DFT results

r2SCAN+rVV10 gives triclinic thallium copper gold bromide (Tl<sub>2</sub>Cu<sub>2</sub>AuBr<sub>6</sub>) in #2 a hole effective mass m<sub>h</sub>* at 10° from [010] of 2.7 m_0, a m<sub>h</sub>* (6° from a*) of 3.4 m_0 and a hole effective mass m<sub>h</sub>* at 9° from the (001) normal of 9.3 m_0.
r²SCAN gives Rb2Hg(SeO3)2 in R-3m an in-plane (ab) hole effective mass of 7.4 m_0 and a hole effective mass along the c axis of 13 m_0.
r2SCAN+rVV10 gives orthorhombic CH<sub>6</sub>N<sub>2</sub>O<sub>3</sub> in #60 an effective mass of holes in the a direction of 2.3 m_0, a b-axis hole effective mass of 7.3 m_0 and a hole effective mass along the c axis of 22 m_0.
r2SCAN+rVV10 predicts that triclinic C<sub>6</sub>H<sub>3</sub>B<sub>3</sub>F<sub>9</sub>K<sub>3</sub> in #2 has a m* of holes at 8° from the c-axis of 30 m_0.
r²SCAN predicts that SrAl2(SeO3)4 in P-1 has a hole effective mass at 12° from the normal to the ac plane of 5.6 m_0, a hole mass m<sub>h</sub> at 16 degrees from [111] of 8.5 m_0 and an effective mass of holes at 34° to the a-axis of 18 m_0.
r2SCAN+rVV10 predicts that orthorhombic silver aluminum telluride (AgAlTe<sub>2</sub>) in #31 has an effective mass of holes in the a direction of 0.20 m_0, a hole effective mass along the c axis of 0.93 m_0 and a b-axis hole effective mass of 2.0 m_0.
r²SCAN gives rhombohedral Eu<sub>3</sub>Zn<sub>2</sub>Sb<sub>3</sub>O<sub>14</sub> in #166 an in-plane (ab) hole effective mass of 3.1 m_0 and a hole effective mass along the c axis of 6.9 m_0.
r2SCAN+rVV10 gives monoclinic BiMnSe<sub>2</sub>Br in #12 an effective mass of holes in the a direction of 0.48 m_0, a b-axis hole effective mass of 0.57 m_0 and a hole effective mass along the c axis of 4.4 m_0.
r²SCAN gives LaAuN in I4/mmm an in-plane (ab) hole effective mass of 0.23 m_0 and a hole effective mass along the c axis of 40 m_0.
r²SCAN predicts that AgIrS2 in P63/mmc has an in-plane (ab) hole effective mass of 1.2 m_0 and a hole effective mass along the c axis of 0.48 m_0.
r2SCAN+rVV10 predicts that KAtCl4 in I4/mcm has an in-plane (ab) hole effective mass of 28 m_0 and a hole effective mass along the c axis of 17 m_0.
r2SCAN+U predicts that monoclinic LiV<sub>2</sub>O<sub>2</sub>F<sub>3</sub> in #9 has a hole effective mass along the c axis of 5.3 m_0 and a b-axis hole effective mass of 19 m_0.
r²SCAN predicts that monoclinic CrAmOS<sub>2</sub> in #12 has a hole effective mass m<sub>h</sub>* at 25° from the (001) normal of 1.5 m_0, a hole mass m<sub>h</sub> at 9 degrees from [10−1] of 5.9 m_0 and a b-axis hole effective mass of 9.6 m_0.
r2SCAN+rVV10 predicts that tetragonal magnesium gallium aluminum telluride (MgGaAlTe<sub>4</sub>) in #82 has an in-plane (ab) hole effective mass of 0.86 m_0 and a hole effective mass along the c axis of 0.83 m_0.
r²SCAN gives trigonal NdSmO<sub>2</sub>Se in #156 an in-plane (ab) hole effective mass of 0.63 m_0 and a hole effective mass along the c axis of 3.3 m_0.
r²SCAN predicts that orthorhombic KSb(NO<sub>3</sub>)F<sub>3</sub> in #61 has a hole effective mass along the c axis of 2.6 m_0 and an effective mass of holes in the a direction of 2.8 m_0.
r2SCAN+U+rVV10 gives Mn3In2Cl8 in C2/m a m<sub>h</sub>* (11° from a*) of 1.7 m_0, a b-axis hole effective mass of 3.7 m_0 and a m* of holes at 11° from the c-axis of 4.1 m_0.
r²SCAN gives CaSbO2At in Cmcm an effective mass of holes in the a direction of 0.33 m_0, a hole effective mass along the c axis of 0.50 m_0 and a b-axis hole effective mass of 48 m_0.
r2SCAN+U gives monoclinic MgCoP<sub>4</sub>O<sub>12</sub> in #15 a m* of holes at 4° from the c-axis of 50 m_0.
r2SCAN+U predicts that triclinic sodium nickel tin oxide (Na<sub>3</sub>Ni<sub>2</sub>SnO<sub>6</sub>) in #2 has a hole mass m<sub>h</sub> at 4 degrees from [1−10] of 1.9 m_0, a hole mass m<sub>h</sub> at 4 degrees from [110] of 7.8 m_0 and a hole effective mass m<sub>h</sub>* at 2° from the (001) normal of 33 m_0.
r2SCAN+rVV10 gives monoclinic C<sub>14</sub>H<sub>14</sub>Cl<sub>2</sub>N<sub>4</sub>O<sub>4</sub> in #14 a b-axis hole effective mass of 6.3 m_0 and a hole effective mass along the c axis of 14 m_0.
r2SCAN+rVV10 predicts that tetragonal Sr<sub>4</sub>SCl<sub>6</sub> in #137 has an in-plane (ab) hole effective mass of 29 m_0.
r²SCAN predicts that SrAg2S2 in P-3m1 has an in-plane (ab) hole effective mass of 0.93 m_0 and a hole effective mass along the c axis of 1.3 m_0.
r2SCAN+rVV10 predicts that orthorhombic C<sub>5</sub>H<sub>4</sub>Cl<sub>2</sub>N<sub>2</sub>O in #33 has an effective mass of holes in the a direction of 2.6 m_0, a hole effective mass along the c axis of 6.8 m_0 and a b-axis hole effective mass of 38 m_0.
r²SCAN predicts that TmNpO4 in R-3m has an in-plane (ab) hole effective mass of 2.6 m_0 and a hole effective mass along the c axis of 2.1 m_0.
r2SCAN+rVV10 predicts that monoclinic C<sub>8</sub>H<sub>8</sub>O in #14 has a m<sub>h</sub>* (10° from a*) of 29 m_0.
r2SCAN+U+rVV10 gives orthorhombic Mn(OH)Cl in #62 an effective mass of holes in the a direction of 6.8 m_0, a b-axis hole effective mass of 14 m_0 and a hole effective mass along the c axis of 23 m_0.
r2SCAN+rVV10 gives Fr3Rb2Br5 in C2/m a m* of holes at 3° from the c-axis of 5.8 m_0, a b-axis hole effective mass of 7.0 m_0 and a m<sub>h</sub>* (3° from a*) of 9.6 m_0.
r2SCAN+U gives triclinic copper iron fluoride (CuFeF<sub>5</sub>) in #2 a m<sub>h</sub>* (11° from a*) of 7.3 m_0 and a hole mass m<sub>h</sub> at 12 degrees from [011] of 31 m_0.
r²SCAN predicts that tetragonal magnesium phosphide (MgP<sub>2</sub>) in #96 has an in-plane (ab) hole effective mass of 1.8 m_0 and a hole effective mass along the c axis of 1.4 m_0.
r2SCAN+rVV10 gives K2HgGeSe4 in I-42m an in-plane (ab) hole effective mass of 1.4 m_0 and a hole effective mass along the c axis of 1.2 m_0.
r2SCAN+rVV10 predicts that trigonal silver uranium bromide (AgUBr<sub>6</sub>) in #162 has an in-plane (ab) hole effective mass of 3.6 m_0 and a hole effective mass along the c axis of 1.1 m_0.